Relaxed structures from a DFT study of interstitial H near the interface of SiO2 on Si(001) under 1.5% biaxial tension

They can include metastable forms and reference structures, such as a clean host or a free molecule. Learned potentials proposed many of the starting structures, and made any amorphous part.

A periodic cell (H7O69Si133, charge +1), relaxed in r2SCAN:
209
Lattice="11.0519 0 0 0 11.0519 0 0.5807 0.1501 29.684" pbc="T T T"
O 2.846 8.312 0.167
O 8.442 2.738 0.261
Si 1.685 7.211 0.611
Si 3.971 9.444 0.634
Si 1.304 1.273 0.709
Si 4.444 4.175 0.654
Si 9.284 9.24 0.724
Si 7.348 1.599 0.764
Si 9.561 3.813 0.846
Si 7.576 7.496 0.759
Si 2.862 5.505 1.851
Si 8.442 5.597 1.949
Si 5.663 8.329 1.917
Si 2.86 0.018 1.968
Si 5.753 2.813 2.042
Si 0.086 8.329 1.952
Si 8.417 11.009 2.061
Si 0.049 2.643 2.152
Si 4.292 6.871 3.241
Si 4.288 1.399 3.298
Si 1.506 4.14 3.29
Si 9.857 6.885 3.343
Si 1.467 9.701 3.329
Si 7.079 4.226 3.371
Si 6.946 9.709 3.368
Si 9.774 1.279 3.479
Si 2.898 2.776 4.647
Si 2.896 8.275 4.6
Si 8.403 8.289 4.642
Si 5.619 0.037 4.716
Si 8.419 2.776 4.708
Si 0.163 5.51 4.69
Si 5.642 5.551 4.684
Si 0.138 11.009 4.775
Si 1.523 1.393 6.032
Si 7.022 1.41 6.046
Si 9.825 4.134 6.038
Si 4.272 4.154 6.017
Si 1.542 6.909 6.008
Si 7.036 6.926 6.023
Si 4.242 9.663 6.005
Si 9.774 9.635 6.052
Si 0.144 2.759 7.392
Si 5.649 2.787 7.377
Si 2.906 5.535 7.376
Si 8.425 5.524 7.353
Si 5.646 8.309 7.364
Si 11.185 8.264 7.361
Si 2.884 11.048 7.366
Si 8.411 11.06 7.378
Si 4.267 1.393 8.693
Si 9.801 1.379 8.738
Si 1.53 4.142 8.724
Si 7.049 4.156 8.718
Si 4.286 6.92 8.732
Si 9.814 6.887 8.706
Si 1.497 9.663 8.708
Si 7.019 9.691 8.723
Si 8.417 8.275 10.021
Si 2.921 2.764 10.065
Si 8.418 2.776 10.08
Si 5.683 5.538 10.069
Si 11.194 5.511 10.057
Si 2.886 8.306 10.069
Si 11.186 11.035 10.07
Si 5.631 11.095 10.05
Si 1.547 1.366 11.395
Si 6.991 1.418 11.417
Si 4.312 4.151 11.417
Si 9.821 4.153 11.425
Si 1.522 6.883 11.406
Si 7.067 6.915 11.416
Si 9.777 9.637 11.378
Si 4.258 9.726 11.402
Si 11.221 2.736 12.711
Si 11.139 8.226 12.718
Si 5.663 8.342 12.683
Si 8.343 11.009 12.668
Si 5.668 2.827 12.845
Si 2.956 5.535 12.757
Si 8.453 5.54 12.793
Si 2.895 11.076 12.817
Si 9.752 1.328 13.912
Si 1.47 9.581 14.022
Si 1.553 4.124 14.066
Si 4.338 6.997 14.062
Si 6.998 9.67 14.094
Si 4.308 1.405 14.212
Si 7.089 4.221 14.209
Si 9.813 6.901 14.188
Si 11.068 10.945 15.231
Si 8.524 2.706 15.376
Si 11.273 5.478 15.447
Si 2.869 8.283 15.399
Si 3.152 3.059 15.478
Si 5.862 5.865 15.491
Si 8.4 8.342 15.473
Si 5.693 11.059 15.527
O 1.059 0.998 15.918
Si 10.238 3.74 16.645
Si 4.288 4.731 16.674
Si 4.096 9.765 16.723
Si 9.554 9.921 16.735
Si 7.407 1.16 16.758
Si 1.812 6.644 16.753
Si 0.715 2.037 17.096
Si 7.022 7.271 17.067
O 2.365 2.575 17.152
O 3.023 5.627 17.263
O 8.497 11.081 17.269
H 3.185 10.699 17.449
O 5.016 3.967 17.93
O 6.869 2.049 18.023
H 2.776 2.945 17.951
H 9.848 4.087 18.027
O 10.156 9.11 18.03
O 1.043 7.259 18.053
Si 5.492 8.675 18.203
O 11.352 1.201 18.396
O 7.584 4.563 18.625
Si 6.387 3.458 18.659
O 9.647 6.554 18.748
Si 10.736 7.775 18.768
Si 8.065 6.118 18.921
O 6.113 9.958 19.042
O 4.898 7.636 19.335
Si 11.097 1.21 20.004
O 5.938 3.169 20.166
O 9.505 1.168 20.335
O 11.149 8.241 20.26
O 4.821 0.788 20.543
O 0.749 2.575 20.489
O 7.8 6.348 20.514
Si 5.782 10.538 20.529
O 0.696 10.89 20.579
O 3.34 2.921 20.68
Si 4.67 7.787 20.944
Si 4.82 2.347 20.997
O 1.73 4.974 21.125
O 3.142 7.337 21.243
Si 11.079 9.547 21.221
O 7.186 11.01 21.155
Si 1.901 3.353 21.327
O 5.015 9.337 21.323
Si 8.738 0.235 21.443
O 9.508 9.863 21.485
O 5.635 6.819 21.796
Si 7.107 6.178 21.983
Si 2.421 6.126 22.051
O 7.032 4.616 22.438
O 5.267 2.564 22.532
O 0.788 9.234 22.6
O 8.863 0.994 22.847
O 1.716 2.848 22.839
O 3.571 5.317 22.853
O 1.379 6.737 23.115
O 7.868 7.017 23.138
Si 6.267 3.529 23.384
H 2.105 3.326 23.582
Si 0.692 8.072 23.725
O 10.209 7.741 24.02
O 7.272 2.565 24.206
Si 8.194 1.23 24.293
O 5.378 4.37 24.441
Si 3.988 5.184 24.402
Si 8.743 7.294 24.478
O 7.326 10.949 24.679
O 2.767 4.309 25.032
O 4.153 6.648 25.051
O 1.404 8.564 25.073
O 9.432 1.504 25.297
O 8.849 5.896 25.306
O 8.131 8.504 25.386
O 5.6 8.89 25.447
H 2.865 10.6 25.458
Si 7.023 9.671 25.654
O 0.788 2.742 25.878
Si 4.679 7.733 26.143
Si 2.222 9.473 26.142
Si 2.07 3.626 26.33
Si 10.351 2.274 26.382
O 9.563 3.659 26.744
Si 9.13 5.232 26.761
O 3.382 8.491 26.766
O 3.2 2.697 27.015
O 5.427 4.172 27.14
O 7.011 10.327 27.144
O 5.543 6.867 27.226
O 1.648 4.835 27.304
O 1.198 10.077 27.253
O 10.346 6.086 27.45
O 5.428 1.456 27.462
O 10.607 1.174 27.559
O 7.747 5.368 27.585
Si 4.651 2.857 27.715
Si 6.153 5.474 27.811
Si 6.232 0.238 28.194
Si 0.604 5.586 28.279
Si 11.262 10.896 28.25
O 10.135 9.874 28.835
O 1.426 6.79 28.988
H 7.865 7.404 29.01
O 5.185 10.349 29.003
O 7.316 0.953 29.156
O 4.467 3.172 29.297
O 11.111 4.493 29.328
H 2.42 2.33 29.373
O 5.867 5.406 29.412
O 1.007 0.297 29.581

A periodic cell (H7O69Si133, charge -1), relaxed in r2SCAN:
209
Lattice="11.0519 0 0 0 11.0519 0 0.5807 0.1501 29.684" pbc="T T T"
O 2.856 8.321 0.16
O 8.453 2.748 0.251
Si 1.698 7.22 0.616
Si 1.324 1.277 0.71
Si 4.458 4.175 0.662
Si 9.301 9.249 0.739
Si 3.976 9.451 0.652
Si 7.364 1.608 0.77
Si 9.571 3.821 0.85
Si 7.593 7.508 0.769
Si 2.877 5.515 1.85
Si 5.679 8.342 1.922
Si 2.874 0.028 1.98
Si 5.775 2.823 2.048
Si 8.461 5.607 1.956
Si 0.107 8.341 1.96
Si 0.064 2.649 2.146
Si 8.437 11.023 2.067
Si 4.31 6.883 3.246
Si 4.31 1.411 3.301
Si 1.522 4.151 3.284
Si 9.878 6.897 3.349
Si 1.486 9.715 3.343
Si 7.098 4.24 3.379
Si 6.966 9.724 3.372
Si 9.795 1.295 3.488
Si 2.925 2.797 4.636
Si 2.92 8.292 4.607
Si 8.427 8.305 4.641
Si 5.643 0.053 4.718
Si 8.444 2.795 4.714
Si 0.187 5.523 4.689
Si 5.663 5.568 4.689
Si 0.165 11.033 4.785
Si 1.564 1.425 6.03
Si 7.047 1.427 6.048
Si 4.293 4.168 6.018
Si 9.854 4.153 6.044
Si 1.567 6.923 6.008
Si 7.062 6.945 6.025
Si 4.271 9.681 6.011
Si 9.798 9.652 6.051
Si 0.186 2.788 7.386
Si 5.673 2.806 7.374
Si 8.456 5.549 7.353
Si 2.933 5.552 7.376
Si 0.16 8.285 7.353
Si 5.68 8.331 7.367
Si 2.923 11.081 7.361
Si 8.441 11.079 7.373
Si 4.311 1.411 8.708
Si 9.845 1.404 8.712
Si 1.557 4.175 8.738
Si 7.075 4.178 8.708
Si 4.316 6.939 8.724
Si 9.844 6.914 8.709
Si 1.532 9.695 8.681
Si 7.055 9.713 8.727
Si 8.475 2.802 10.034
Si 8.452 8.301 10.028
Si 2.922 8.354 10.027
Si 11.218 11.056 10.05
Si 5.696 0.07 10.062
Si 2.959 2.795 10.062
Si 5.705 5.55 10.061
Si 11.228 5.564 10.065
Si 1.577 1.387 11.371
Si 7.106 1.442 11.405
Si 4.346 4.168 11.428
Si 9.84 4.184 11.397
Si 7.089 6.933 11.41
Si 1.555 6.981 11.387
Si 4.298 9.741 11.379
Si 9.821 9.667 11.381
Si 11.234 2.767 12.658
Si 2.971 5.586 12.704
Si 11.183 8.295 12.728
Si 5.685 8.356 12.682
Si 8.434 11.041 12.687
Si 5.733 2.829 12.796
Si 8.469 5.554 12.783
Si 2.938 11.086 12.772
Si 1.574 4.179 13.935
Si 9.845 1.366 13.959
Si 4.378 1.422 14.091
Si 4.354 6.997 14.053
Si 1.513 9.659 14.056
Si 7.037 9.693 14.076
Si 7.096 4.229 14.198
Si 9.842 6.926 14.157
Si 3.288 3.179 15.065
Si 8.56 2.74 15.364
Si 11.291 5.476 15.365
Si 2.894 8.301 15.39
Si 8.429 8.354 15.446
Si 11.189 11.052 15.351
Si 5.804 5.803 15.504
Si 5.713 11.086 15.475
O 1.165 1.024 16.166
Si 10.289 3.762 16.604
Si 4.186 4.612 16.631
Si 7.425 1.174 16.72
Si 1.807 6.63 16.695
Si 4.146 9.783 16.702
Si 9.581 9.94 16.715
Si 7.028 7.248 17.016
O 3.008 5.623 17.206
O 8.478 11.062 17.236
Si 0.766 2.133 17.293
H 3.253 10.706 17.463
O 4.995 3.9 17.867
H 9.826 4.217 17.931
O 6.888 2.025 18.022
O 2.081 2.82 17.959
O 1.017 7.237 18.001
O 10.136 9.101 18.027
Si 5.524 8.655 18.174
O 11.022 1.239 18.415
Si 6.343 3.425 18.622
H 2.548 2.447 18.714
O 7.531 4.544 18.66
O 9.622 6.535 18.743
Si 10.716 7.747 18.72
Si 8.036 6.102 18.884
O 6.143 9.895 19.098
O 4.878 7.608 19.292
Si 10.917 1.179 20.011
O 5.845 3.134 20.128
O 11.129 8.187 20.232
O 9.343 1.107 20.42
O 4.788 0.733 20.544
O 7.78 6.357 20.495
O 0.566 10.855 20.54
O 0.611 2.487 20.599
Si 5.729 10.467 20.558
O 3.241 2.799 20.717
Si 4.616 7.728 20.888
Si 4.763 2.297 20.974
O 1.662 4.888 21.157
O 3.094 7.242 21.18
Si 11.011 9.491 21.178
O 4.901 9.279 21.313
O 7.085 10.904 21.316
Si 1.805 3.264 21.359
Si 8.653 0.122 21.511
O 9.433 9.754 21.483
O 5.59 6.782 21.766
Si 7.073 6.161 21.94
Si 2.376 6.062 22.026
O 7.006 4.595 22.397
O 5.231 2.54 22.508
O 0.747 9.206 22.558
O 3.538 5.283 22.844
O 8.874 0.846 22.928
O 1.665 2.806 22.897
O 1.355 6.71 23.098
O 7.811 6.986 23.133
Si 6.245 3.503 23.336
H 2.097 3.306 23.598
Si 0.658 8.05 23.683
O 10.172 7.722 23.985
O 7.267 2.545 24.151
Si 8.171 1.206 24.322
O 5.369 4.342 24.414
Si 3.983 5.162 24.382
Si 8.707 7.28 24.45
O 7.266 10.964 24.748
O 2.769 4.299 25.043
O 4.16 6.627 25.03
O 1.361 8.549 25.04
O 9.395 1.518 25.336
O 8.84 5.894 25.3
O 8.102 8.495 25.366
H 2.853 10.56 25.423
O 5.572 8.885 25.473
Si 6.999 9.655 25.683
O 0.783 2.743 25.901
Si 4.653 7.71 26.137
Si 2.189 9.446 26.109
Si 2.073 3.624 26.342
Si 10.341 2.281 26.401
O 3.337 8.452 26.74
O 9.563 3.673 26.756
Si 9.133 5.247 26.759
O 3.209 2.696 27.022
O 5.446 4.161 27.133
O 5.517 6.853 27.225
O 1.177 10.075 27.217
O 7.01 10.285 27.185
O 1.657 4.84 27.309
O 10.358 6.099 27.435
O 5.442 1.448 27.456
O 10.604 1.177 27.571
O 7.749 5.391 27.58
Si 4.666 2.85 27.717
Si 6.154 5.471 27.81
Si 6.239 0.234 28.21
Si 11.272 10.896 28.248
Si 0.611 5.598 28.28
O 10.151 9.877 28.842
O 1.432 6.801 28.987
H 7.886 7.42 29.017
O 5.176 10.367 29.017
O 7.326 0.961 29.156
O 4.49 3.17 29.296
O 11.107 4.503 29.317
H 2.438 2.34 29.378
O 5.876 5.403 29.408
O 1.053 0.295 29.552

A periodic cell (H7O69Si133, net moment 1 μB), relaxed in HSE06:
209
Lattice="11.0519 0 0 0 11.0519 0 0.5807 0.1501 29.684" pbc="T T T"
O 2.864 8.312 0.19
O 8.45 2.75 0.284
Si 1.705 7.211 0.627
Si 1.326 1.268 0.718
Si 4.465 4.179 0.666
Si 3.98 9.445 0.668
Si 7.363 1.605 0.781
Si 7.603 7.507 0.793
Si 9.311 9.251 0.752
Si 9.571 3.82 0.866
Si 2.889 5.515 1.864
Si 5.685 8.338 1.936
Si 2.869 0.017 1.993
Si 8.463 5.605 1.975
Si 0.112 8.334 1.968
Si 5.772 2.819 2.055
Si 8.44 11.022 2.076
Si 0.07 2.646 2.153
Si 4.308 1.406 3.304
Si 1.529 4.148 3.288
Si 4.316 6.881 3.255
Si 7.097 4.235 3.384
Si 9.883 6.895 3.354
Si 1.486 9.706 3.351
Si 6.971 9.722 3.376
Si 9.799 1.292 3.49
Si 2.927 2.793 4.64
Si 2.925 8.288 4.61
Si 8.432 8.304 4.64
Si 5.647 0.053 4.717
Si 8.447 2.792 4.713
Si 0.196 5.522 4.689
Si 5.668 5.565 4.693
Si 0.166 11.028 4.784
Si 1.563 1.419 6.025
Si 7.051 1.426 6.043
Si 4.296 4.167 6.014
Si 9.858 4.154 6.034
Si 1.571 6.921 6.006
Si 7.067 6.944 6.018
Si 4.276 9.681 6.004
Si 9.8 9.651 6.048
Si 8.462 5.549 7.342
Si 0.165 8.284 7.349
Si 0.189 2.787 7.378
Si 5.681 2.806 7.366
Si 2.938 5.553 7.368
Si 5.685 8.33 7.356
Si 2.927 11.079 7.354
Si 8.444 11.079 7.368
Si 4.315 1.413 8.691
Si 9.85 1.401 8.704
Si 1.563 4.174 8.721
Si 7.084 4.178 8.692
Si 4.321 6.941 8.709
Si 9.846 6.913 8.697
Si 1.534 9.696 8.674
Si 7.059 9.71 8.715
Si 5.693 0.067 10.048
Si 2.961 2.792 10.046
Si 8.474 2.801 10.028
Si 5.721 5.561 10.039
Si 2.926 8.348 10.02
Si 8.458 8.302 10.017
Si 11.224 11.059 10.039
Si 11.232 5.558 10.051
Si 1.582 1.387 11.358
Si 7.095 1.442 11.385
Si 4.357 4.178 11.385
Si 9.845 4.182 11.386
Si 7.097 6.936 11.394
Si 1.562 6.965 11.371
Si 4.3 9.739 11.367
Si 9.827 9.67 11.365
Si 11.249 2.769 12.65
Si 2.991 5.6 12.677
Si 11.191 8.295 12.724
Si 5.694 8.359 12.664
Si 8.435 11.045 12.681
Si 5.752 2.843 12.764
Si 8.476 5.559 12.765
Si 2.941 11.093 12.763
Si 9.852 1.373 13.943
Si 1.596 4.185 13.92
Si 4.363 7.009 14.037
Si 1.52 9.665 14.049
Si 4.389 1.432 14.071
Si 9.845 6.926 14.141
Si 7.04 9.691 14.06
Si 7.108 4.237 14.178
Si 3.195 3.079 15.179
Si 8.565 2.746 15.345
Si 11.308 5.478 15.344
Si 11.177 11.048 15.343
Si 2.904 8.304 15.38
Si 8.412 8.336 15.442
Si 5.805 5.804 15.484
Si 5.717 11.093 15.456
O 1.135 1.007 16.186
Si 10.297 3.766 16.578
Si 4.188 4.613 16.625
Si 7.427 1.182 16.698
Si 1.811 6.636 16.683
Si 4.154 9.79 16.687
Si 9.566 9.931 16.694
Si 7.012 7.235 17.025
O 3.009 5.623 17.183
O 8.47 11.061 17.197
Si 0.747 2.124 17.307
H 3.249 10.719 17.419
O 5.018 3.928 17.85
O 2.098 2.778 17.926
H 9.82 4.254 17.886
O 6.886 2.039 17.983
O 1.005 7.236 17.973
O 10.131 9.092 17.989
Si 5.51 8.66 18.181
O 10.985 1.277 18.436
Si 6.349 3.428 18.615
O 7.543 4.537 18.654
O 9.617 6.544 18.732
Si 10.713 7.753 18.706
H 2.481 2.533 18.774
Si 8.041 6.092 18.894
O 6.126 9.901 19.091
O 4.861 7.62 19.288
Si 10.907 1.203 20.036
O 5.835 3.119 20.104
O 11.135 8.214 20.2
O 4.779 0.732 20.543
O 9.341 1.137 20.456
O 7.788 6.342 20.496
O 0.56 10.875 20.535
O 0.617 2.507 20.603
Si 5.722 10.471 20.558
O 3.233 2.805 20.701
Si 4.616 7.731 20.891
Si 4.753 2.296 20.964
O 1.667 4.891 21.188
O 3.102 7.237 21.185
Si 11.007 9.506 21.162
O 4.899 9.282 21.309
O 7.083 10.906 21.297
Si 1.812 3.269 21.378
O 9.428 9.758 21.446
Si 8.647 0.121 21.517
O 5.608 6.796 21.753
Si 7.08 6.162 21.946
Si 2.378 6.073 22.047
O 6.992 4.599 22.4
O 5.222 2.549 22.489
O 0.733 9.215 22.54
O 8.863 0.803 22.949
O 1.687 2.786 22.904
O 3.536 5.302 22.869
O 1.351 6.734 23.099
O 7.829 6.978 23.134
Si 6.235 3.5 23.331
H 2.091 3.29 23.616
Si 0.654 8.074 23.679
O 10.173 7.744 23.993
O 7.259 2.533 24.126
Si 8.16 1.2 24.331
O 5.357 4.321 24.416
Si 3.981 5.154 24.402
Si 8.713 7.29 24.456
O 7.251 10.972 24.778
O 1.365 8.591 25.021
O 2.763 4.294 25.056
O 4.171 6.61 25.057
O 9.383 1.535 25.335
O 8.858 5.913 25.312
O 8.093 8.503 25.361
O 5.569 8.877 25.498
H 2.866 10.583 25.454
Si 6.99 9.655 25.698
O 0.782 2.737 25.913
Si 2.19 9.46 26.112
Si 4.648 7.704 26.156
Si 10.335 2.283 26.401
Si 2.068 3.619 26.354
O 3.324 8.447 26.737
O 9.566 3.68 26.759
Si 9.137 5.253 26.765
O 3.208 2.702 27.04
O 5.452 4.157 27.15
O 1.17 10.074 27.222
O 6.998 10.283 27.202
O 1.645 4.829 27.323
O 5.503 6.85 27.252
O 5.435 1.449 27.488
O 10.356 6.094 27.46
O 10.59 1.169 27.564
O 7.747 5.4 27.576
Si 4.663 2.854 27.731
Si 6.156 5.47 27.819
Si 6.236 0.234 28.227
Si 11.268 10.898 28.245
Si 0.609 5.591 28.294
O 10.158 9.88 28.862
O 1.441 6.781 29.01
H 7.9 7.408 29.045
O 5.184 10.369 29.048
O 7.324 0.958 29.176
O 4.481 3.184 29.307
O 11.106 4.508 29.344
H 2.475 2.331 29.412
O 5.891 5.398 29.419
O 1.048 0.311 29.546
